Calculated properties

Within r2SCAN+rVV10, monoclinic Ti$_5$CN$_4$ (No. 12) is found to have an average DOS within approximately ±0.4 eV of the Fermi level of 0.363 states/eV per atom.
Within PBEsol, Ta2CuAl (Pmmm) is found to have an average DOS within approximately ±0.4 eV of the Fermi level of 0.558 states/eV per atom.
Within WC, O on the N site (next to 4 Hf, 1 Ti and 1 Zr) in tetragonal TiZrHfN$_3$ (No. 107) (6.67% O doping) is found to have an average DOS within approximately ±0.4 eV of the Fermi level of 0.373 states/eV per atom.
Ni2Si (Pnma) was studied in PW91, where its average DOS within approximately ±0.4 eV of the Fermi level equals 0.411 states/eV per atom.